Within PBE, cesium oxide (11-20) (space group R-3m) (6.4 Å thick layer) is found to have a nearest-neighbor distance averaged over all atoms of 2.647 Å and a slab thickness between the outermost nuclei of 4.474 Å.
cobalt aluminide (10-10) (space group R-3m) (5.4 Å thick layer) was studied in PBEsol, where its nearest-neighbor distance averaged over all atoms equals 2.377 Å, its slab thickness between the outermost nuclei equals 4.665 Å and its minimum atomic pair distance r_min equals 2.327 Å.
The (11-20) surface of NaSbSeTe (space group R3m) (8.4 Å film) was studied in PBEsol, where its nearest-neighbor distance averaged over all atoms equals 2.734 Å, its slab thickness between the outermost nuclei equals 6.532 Å and its minimum atomic pair distance r_min equals 2.590 Å.
Within PBE, the (001) surface of α-cristobalite SiO2 (space group P41212) (12.4 Å film) is found to have a nearest-neighbor distance averaged over all atoms of 1.604 Å, a slab thickness between the outermost nuclei of 11.68 Å and a minimum atomic pair distance r_min of 1.527 Å.
A 2D sheet of HfSSe (space group P3m1) (5-layer) was studied in PBE+D3(BJ), where its nearest-neighbor distance averaged over all atoms equals 2.580 Å, its thickness d from the bottommost to the topmost atom equals 26.74 Å and its mean interlayer distance equals 5.927 Å.
Within PBEsol, TaW2C3 (11-20) (space group P-6m2) (5.9 Å thick layer) is found to have a nearest-neighbor distance averaged over all atoms of 2.081 Å, a slab thickness between the outermost nuclei of 4.370 Å and a minimum atomic pair distance r_min of 2.015 Å.
Within PBE, Ru2GaP (100) (space group P21) (14.3 Å thick layer) is found to have a nearest-neighbor distance averaged over all atoms of 2.343 Å, a slab thickness between the outermost nuclei of 13.54 Å and a minimum atomic pair distance r_min of 2.246 Å.
silver (11-20) (space group R-3m) (7.1 Å thick layer) was studied in r²SCAN, where its nearest-neighbor distance averaged over all atoms equals 2.817 Å, its slab thickness between the outermost nuclei equals 5.649 Å and its minimum atomic pair distance r_min equals 2.810 Å.
Within PBE, body-centered cubic gold (110) (4.7 Å thick layer) is found to have a nearest-neighbor distance averaged over all atoms of 2.861 Å, a slab thickness between the outermost nuclei of 2.396 Å and a minimum atomic pair distance r_min of 2.861 Å.
CoPt2Ni (110) (space group Pmmm) (8.7 Å thick layer) was studied in PBE, where its nearest-neighbor distance averaged over all atoms equals 2.591 Å, its slab thickness between the outermost nuclei equals 6.539 Å and its minimum atomic pair distance r_min equals 2.537 Å.
Within PBE, the (001) surface of alpha-cristobalite-like CO2 (space group P41212) (16.9 Å film) is found to have a nearest-neighbor distance averaged over all atoms of 1.354 Å, a slab thickness between the outermost nuclei of 17.02 Å and a minimum atomic pair distance r_min of 1.185 Å.
Fe2CoMn (110) (space group P4/mmm) (5.9 Å thick layer) was studied in PBEsol, where its nearest-neighbor distance averaged over all atoms equals 2.380 Å, its slab thickness between the outermost nuclei equals 4.209 Å and its minimum atomic pair distance r_min equals 2.349 Å.
L21 Co2FeGe (110) (8.0 Å thick layer) was studied in PBEsol, where its nearest-neighbor distance averaged over all atoms equals 2.390 Å, its slab thickness between the outermost nuclei equals 6.281 Å and its minimum atomic pair distance r_min equals 2.338 Å.
Within PBE, Ti2CN (11-20) (space group R-3m) (6.1 Å thick layer) is found to have a nearest-neighbor distance averaged over all atoms of 2.008 Å, a slab thickness between the outermost nuclei of 4.583 Å and a minimum atomic pair distance r_min of 1.976 Å.
The (110) face of sinoite (disilicon dinitride oxide) (14.0 Å thick layer) was studied in LDA, where its nearest-neighbor distance averaged over all atoms equals 1.652 Å, its slab thickness between the outermost nuclei equals 12.45 Å and its minimum atomic pair distance r_min equals 1.600 Å.
The (001) surface of PdAu2 (space group Cmcm) (6.2 Å film) was studied in PBE, where its nearest-neighbor distance averaged over all atoms equals 2.853 Å, its slab thickness between the outermost nuclei equals 4.099 Å and its minimum atomic pair distance r_min equals 2.840 Å.
The (11-20) surface of 2H-ScCuO2 (space group P63/mmc) (6.4 Å film) was studied in PBEsol, where its nearest-neighbor distance averaged over all atoms equals 1.855 Å, its slab thickness between the outermost nuclei equals 4.745 Å and its minimum atomic pair distance r_min equals 1.804 Å.
A 2D sheet of 1T-niobium diselenide (space group P-3m1) (layer number N = 1) was studied in PBE+D3(BJ), where its nearest-neighbor distance averaged over all atoms equals 2.602 Å, its thickness d from the bottommost to the topmost atom equals 3.374 Å and its a-axis lattice constant equals 3.431 Å.
A (111)-cut slab of Ni3Pd (~8 Å thick, outermost Ni replaced by Cu) was studied in PBE, where its nearest-neighbor distance averaged over all atoms equals 2.548 Å, its thickness d from the bottommost to the topmost atom equals 6.446 Å and its nearest-neighbour separation between a substitutional atom and the host film equals 2.578 Å.
The (110) surface of ScGa (space group Pm-3m) (9.5 Å film) was studied in PBE, where its nearest-neighbor distance averaged over all atoms equals 2.898 Å, its slab thickness between the outermost nuclei equals 7.295 Å and its minimum atomic pair distance r_min equals 2.887 Å.
hexagonal antiperovskite Ba3NBi (10-10) (13.5 Å thick layer) was studied in PBE, where its nearest-neighbor distance averaged over all atoms equals 2.905 Å, its slab thickness between the outermost nuclei equals 10.90 Å and its minimum atomic pair distance r_min equals 2.626 Å.
Within rev-vdW-DF2, a 2D sheet of CdTeMoO6 (space group P-421m) (2-layer) is found to have a nearest-neighbor distance averaged over all atoms of 1.879 Å, a thickness d from the bottommost to the topmost atom of 16.94 Å and a mean interlayer distance of 9.086 Å.
Within r²SCAN, the (11-20) surface of In5P3Sb2 (space group R3m) (4.3 Å film) is found to have a nearest-neighbor distance averaged over all atoms of 2.582 Å, a slab thickness between the outermost nuclei of 3.271 Å and a minimum atomic pair distance r_min of 2.484 Å.
Within r²SCAN, NiRu (110) (space group P4/mmm) (7.2 Å thick layer) is found to have a nearest-neighbor distance averaged over all atoms of 2.485 Å, a slab thickness between the outermost nuclei of 5.327 Å and a minimum atomic pair distance r_min of 2.467 Å.